{"compound": "W2MoO9", "space_group": "P-1, triclinic", "method": "r2SCAN+U", "volume [Å3/atom]": 14}
{"compound": "Ba7CuAl17Se32", "space_group": "P1, triclinic", "method": "HSE06 hybrid DFT", "calculated energy gap [eV]": 2.8}
{"compound": "Ca5Ir2ICl", "space_group": "Aea2, orthorhombic", "method": "r2SCAN meta-GGA", "shear modulus G [GPa]": 12, "modulus of elasticity [GPa]": 32}
{"compound": "Hg2CdTeSeS", "space_group": "Cc", "method": "r2SCAN meta-GGA", "volume [Å3/atom]": 30}
{"compound": "BaLa6Hf14N21", "space_group": "P-3, trigonal", "system": "face: (0 0 1)", "method": "r2SCAN meta-GGA", "(001) surface energy (lowest-energy termination) [J/m^2]": 1.05}
{"compound": "NiCo2Ta3Te6", "space_group": "P31m, trigonal", "method": "r2SCAN+rVV10", "E_form [eV atom⁻¹]": -0.4}
{"compound": "KInTe2", "space_group": "R-3m, rhombohedral", "method": "r2SCAN+rVV10", "volumetric mass density [g/cm^3]": 5.08, "signed distance to the hull of all other phases (positive above) [meV per atom]": 108, "E_coh per atom [eV atom⁻¹]": 2.92}
{"compound": "Pb2As2O7", "space_group": "Imma", "method": "G0W0 from r2SCAN (with r2SCAN's spin-orbit coupling added)", "calculated smallest direct gap from G0W0 with spin-orbit coupling [eV]": 2.78, "calculated G0W0+SOC direct–fundamental gap difference [eV]": 0.36}
{"compound": "KNaGa2Ti4O12", "space_group": "P21/m, monoclinic", "method": "r2SCAN meta-GGA", "volume [Å3/atom]": 13}
{"compound": "CsZn4Ga5Te3Se9(101)", "space_group": "P1, triclinic", "method": "r2SCAN+rVV10", "surface energy [J/m^2]": 0.5}
{"compound": "Na4GaVN4", "space_group": "I222, orthorhombic", "method": "HSE06 hybrid DFT", "calculated direct gap Eg^dir [eV]": 3.06}
{"compound": "BiPtSe", "space_group": "P213, cubic", "method": "DFT (PBEsol)", "volume [Å3/atom]": 22}
{"compound": "ZrNiAsP", "space_group": "P4/nmm, tetragonal", "system": "He_i", "method": "r2SCAN meta-GGA", "total magnetic moment of the cell with one extra He atom relative to the pristine cell [μ_B]": 0.00}
{"compound": "PrGaO3", "space_group": "R-3c", "method": "HSE06 hybrid DFT", "remark": "4f levels left out", "calculated energy gap [eV]": 5.6}
{"compound": "ScGa6", "space_group": "P4/nbm, tetragonal", "method": "r2SCAN meta-GGA", "volumetric mass density [g/cm^3]": 6.12, "signed distance to the hull of all other phases (positive above) [meV per atom]": 49, "E_coh per atom [eV atom⁻¹]": 3.25, "DOS at EF [per eV per atom]": 0.18}
{"compound": "CH3NH3TlGe2Cl6", "space_group": "P1, triclinic", "system": "carriers: holes", "method": "HSE06 with spin-orbit coupling where it matters, at 300 K", "hole density-of-states effective mass (HSE06) [m₀]": 0.78}
{"compound": "Pd2AlTe(001)", "space_group": "P4/nmm, tetragonal", "method": "r2SCAN meta-GGA", "adsorption energy E_ads of F at the r2SCAN level [eV]": 0.94}
{"compound": "BaLaO", "space_group": "P4/nmm, tetragonal", "method": "r2SCAN meta-GGA", "remark": "the magnetic order is undecided", "max. atomic moment [μ_B]": 0.15, "magnetization [T]": 0.00, "abs((N_↑ − N_↓)/(N_↑ + N_↓)) at EF [%]": 0.00, "energetic preference for ferromagnetism over the lowest-lying alternative ordering [meV per magnetic atom]": -3}
{"compound": "Hf2Zr4Pb2SnC4", "space_group": "R3m, rhombohedral", "method": "r2SCAN meta-GGA", "E_form [eV atom⁻¹]": -0.8}
{"compound": "Mg12Zn3TcTe16", "space_group": "I-43m, cubic", "method": "r2SCAN+rVV10, with HSE06's ε∞", "highest zone-centre vibrational frequency including the LO shift [cm-1]": 294}
{"compound": "Na15Au(CN2)8", "space_group": "Cm, monoclinic", "system": "spin polarization neglected", "method": "r2SCAN meta-GGA", "volumetric mass density [g/cm^3]": 2.72, "E_coh per atom [eV atom⁻¹]": 4.42}
{"compound": "delta-Pd2Al3", "space_group": "P-3m1, trigonal", "method": "r2SCAN meta-GGA", "B0 [GPa]": 141}
{"compound": "La5ThW2O13Cl5", "space_group": "P-1", "system": "(110) surface", "method": "r2SCAN+rVV10", "surface energy [J/m^2]": 0.8}
{"compound": "ScTi3S6", "space_group": "P-1, triclinic", "method": "r2SCAN meta-GGA", "B0 [GPa]": 65}